| crystal | space group | theory | remark | net magnetic moment μ [Bohr magnetons per atom] |
|---|---|---|---|---|
| Pd2Rh | P-3m1 | DFT-r2SCAN | the magnetic order is undecided | 0.22 |